Computed values

ferroelectric Pca2_1 HfO2(001) film sandwiched between W(110) electrodes under short-circuit conditions, 8 cation planes thick, bcc W strained to fit the film, abrupt single-domain model, polarization counted from cubic fluorite by HSE06 band edges on the r²SCAN+rVV10 line-up (remark: this method missed its lab check) -> electron barrier (interface that the polarization points away from) 2.38 eV, electron barrier (interface that the polarization points toward) 2.66 eV, hole barrier (interface that the polarization points away from) 3.79 eV, hole barrier (interface that the polarization points toward) 3.50 eV
the gas-phase reaction SiH2Me2 + H2O → SiHMe2(OH) + H2 by transition-state theory on ωB97M(2)//PBE0-D3(BJ) (remark: not checked against measurements; the barrier from the reactants' complex may be much higher) -> log10 of the rate per molecule in s⁻¹ under 100 Pa of the co-reactant (200 °C) -14.3, log10 of the rate per molecule in s⁻¹ under 100 Pa of the co-reactant (300 °C) -11.3, log10 of the rate per molecule in s⁻¹ under 100 Pa of the co-reactant (400 °C) -9.2
Au self-diffusion along the Σ11 (113)[1-10] symmetric tilt grain boundary in fcc Au by DFT (r2SCAN) (remark: this method missed its lab check; may depend on the cell's width) -> migration barrier of the Au self-interstitial (along [1-10]) 0.28 eV, migration barrier of the Au self-interstitial (along [33-2]) 0.28 eV
the gas-phase dissociative ionization e⁻ + RuCl(CO)4 → RuCl(CO)3⁺ + CO + 2 e⁻ by B2GP-PLYP-D3(BJ)//ωB97X-D3(BJ) (remark: not checked against measurements) -> thermochemical threshold energy at 0 K 9.22 eV
hexagonal InTaSe2 (space group P-6m2), r2SCAN structure by LAK (remark: the lattice has imaginary phonons at 295 K in one or more functionals) -> mean Fermi velocity 6.40 ×10⁵ m/s
water molecule taken up intact or as two OH groups by an amorphous oxide of indium, gallium and zinc in the atomic ratio 2:1:1, at a site beside a void where it rests at charge 0 as two hydroxyls, with O bonded to Zn at 2.07 Å, In at 2.16 Å, In at 2.55 Å, and O bonded to Zn at 1.99 Å, In at 2.10 Å, Fermi level at the conduction band minimum, against water vapour by HISS (remark: a learned potential made the glass; not checked against measurements, and a related check on crystals missed; without dispersion; one site in one model; includes a lasting rearrangement of the glass) -> formation energy (charge 0) -1.22 eV
InGaZnO4 (space group P2/m), vacancy of O, with its cations ordered, on the O site with 3 In + 1 Zn neighbours at a mean 2.12 Å, net spin 1 μB at charge +1 and 0 μB at charge 0, in a metastable form at charge 0 by DFT (r2SCAN) (remark: one charge is never the lowest (negative U); such energies were too low in their lab check) -> vertical photoionization energy (electron release from charge 0) 1.41 eV, vertical emission energy if radiative (hole capture at charge 0) 0.38 eV
monoclinic HfO2 (space group P21/c), N_O-Si_Hf, charge +2, spin 1/2, on the O site with 3 Hf at a mean 2.08 Å, about C1 symmetry, nucleus: O with 3 Hf at 2.04 to 2.12 Å, 2.61 Å from the atom with the most spin by DD-PBE0 on HSE06 geometries -> isotropic ¹⁷O hyperfine coupling a -14.8 MHz, axial ¹⁷O hyperfine coupling b (A∥ = a + 2b) -3.72 MHz, quadrupole coupling eQVzz/h of ¹⁷O -0.84 MHz, net spin on the atom (in its Voronoi cell) 0.023 electrons
wurtzite AlN with Mg on 16.7% of the cation sites and Ta on 8.33% of the cation sites, (0001) film at -1% biaxial strain, one quasi-random Al36Mg8Ta4N48 cell by DFT (r2SCAN) (remark: the same calculation in r2SCAN+rVV10 missed its lab check) -> electromechanical coupling kt² 7.6 %
one Ir atom on free-standing monolayer 1H-WSe2 with O in place of one Se of the upper face, at the transition state for passing through by r²SCAN+rVV10 (remark: the saddle is unconfirmed) -> deformation energy of the sheet 5.78 eV
diamond cubic Si (space group Fd-3m), Al_Si-Fe_i, charge 0, spin 3/2, about Cs symmetry, nucleus: Si with 4 Si at 2.36 to 2.42 Å and 1 Fe at 2.72 Å, 2.72 Å from the atom with the most spin, mean of 2 alike by DD-PBE0 on HSE06 geometries (remark: the isotropic part lacks core polarization) -> isotropic ²⁹Si hyperfine coupling a -7.00 MHz, axial ²⁹Si hyperfine coupling b (A∥ = a + 2b) -1.30 MHz
gaseous MnCl3, name: manganese trichloride by ωB97X-D3(BJ) -> Hirshfeld charge on the Mn atom 0.46 e, least positive Hirshfeld charge on one Cl atom -0.17 e, most positive Hirshfeld charge on one Cl atom -0.12 e, Hirshfeld spin population on the Mn atom 3.81, lowest Hirshfeld spin population on one Cl atom 0.04, highest Hirshfeld spin population on one Cl atom 0.07